- amorphous SiO2 with 4.1 OH per nm², gain peak (mostly the wag of CH2 bonded to two C) in the infrared difference spectrum (after less before, reacting groups only, field normal to the surface, 20 cm-1 line width) of the step O-H* + O-Si(nPr)Cl2* → (O)2Si(nPr)Cl* + HCl (earlier: Si(nPr)Cl3 binds at O-H and loses Cl as HCl), 1.5 nm² cell: r2SCAN+rVV10 (remark: such values missed their lab check in r2SCAN+rVV10; one small patch, and a learned potential made the glass; the product may have lower forms) harmonic wavenumber 1368 1/cm